DFT results

Na3BS3 [C2/c] | diffusion Monte Carlo on cohesion (with LDA's fixed nodes) | cohesive energy by diffusion Monte Carlo 3.73 eV per atom
LiAlSi3O8 [P-1] | diffusion Monte Carlo on cohesion (with LDA's fixed nodes) | cohesive energy by diffusion Monte Carlo 6.28 eV per atom
C$_{3}$H$_{6}$ON$_{2}$ [I4$_{1}$/a] | diffusion Monte Carlo on cohesion (with LDA's fixed nodes) | cohesive energy by diffusion Monte Carlo 4.48 eV per atom
NaCl-type SrTe | diffusion Monte Carlo on cohesion (with LDA's fixed nodes) | cohesive energy by diffusion Monte Carlo 4.10 eV per atom; vs expt.: cohesive energy 165 kcal/mol
PN2H [P212121] | diffusion Monte Carlo on cohesion (with LDA's fixed nodes) | cohesive energy by diffusion Monte Carlo 4.32 eV per atom
LiBC [P6$_{3}$/mmc] | diffusion Monte Carlo on cohesion (with LDA's fixed nodes) | cohesive energy by diffusion Monte Carlo 5.50 eV per atom
Ba$_{2}$MgO$_{3}$ [Fddd] | diffusion Monte Carlo on cohesion (with LDA's fixed nodes) | cohesive energy by diffusion Monte Carlo 4.80 eV per atom